At the HSE06 level, a Ca atom occupying a Sr lattice site in cubic SrTiO3 shows a minimum stable charge q_min of 0.00 e.
According to DD-RSH-CAM, Au in an interstitial position in cubic Sc2O3 (Ia-3, No. 206) (remark: a lower state may be missing; a further charge may be stable; this method missed its lab check) has a minimum stable charge q_min of -1 e.
According to DD-RSH-CAM, interstitial Cr in Al2SbAs (P-4m2) (an ordered alloy) (remark: a lower state may be missing; a further charge may be stable; this method missed its lab check) has a minimum stable charge q_min of 0.00 e.
According to HSE06, Zn in an interstitial position in ordered AlSb0.75As0.25 (P-43m, No. 215) (an ordered alloy) (remark: a further charge may be stable; a lower state may be missing; this method missed its lab check) has a minimum stable charge q_min of 0.00 e.
According to r2SCAN with HSE06 band edges, a Re atom occupying a Zn lattice site in ordered Mg0.25Zn0.75Se (P-43m, No. 215) (an ordered alloy) (remark: a further charge may be stable) has a minimum stable charge q_min of -1 e.
At the HSE06 level, Au on Ge's site in α-GeSe (Pnma) (remark: a charge may not be stable; a further charge may be stable) shows a minimum stable charge q_min of -3 e.
According to HSE06, Pt on Al's site in In3AlAs4 (P-43m) (an ordered alloy) has a minimum stable charge q_min of -1 e.
According to HSE06, an Au atom occupying a Cd lattice site in wurtzite CdS (remark: a lower state may be missing; a further charge may be stable) has a minimum stable charge q_min of -1 e.
At the r2SCAN with HSE06 band edges level, an Ir atom occupying a Ta lattice site in ferroelectric SrBi2Ta2O9 shows a minimum stable charge q_min of -2 e.
According to DD-RSH-CAM, interstitial P in orthorhombic YF3 (Pnma) (remark: a lower state may be missing; a further charge may be stable; the carriers may be the host's own; a charge may not be stable; this method missed its lab check) has a minimum stable charge q_min of -5 e.
According to r2SCAN+rVV10 with HSE06 band edges, a Ni atom occupying a Ga lattice site in ordered Ga0.5Al0.5Sb (P-4m2, No. 115) (an ordered alloy) (remark: a charge may not be stable; this method missed its lab check) has a minimum stable charge q_min of -2 e.
At the HSE06 level, a Cr atom occupying an Al lattice site in ordered In0.25Al0.75P (P-43m, No. 215) (an ordered alloy) (remark: a charge may not be stable; this method missed its lab check) shows a minimum stable charge q_min of -2 e.